First-principles data

wurtzite gallium nitride (P63mc, #186), calcium–manganese complex (CaGa–MnGa), charge -1, spin 2, about Cs symmetry, nucleus: Ga with 4 N at 1.92 to 1.96 Å, 3.21 Å from the atom with the most spin, mean of 2 alike
functional: HSE06
remark: the isotropic part lacks core polarization
isotropic hyperfine parameter a(⁶⁹Ga): 14.3 MHz
dipolar hyperfine coupling T(⁶⁹Ga) (A∥ = A_iso + 2T): 0.99 MHz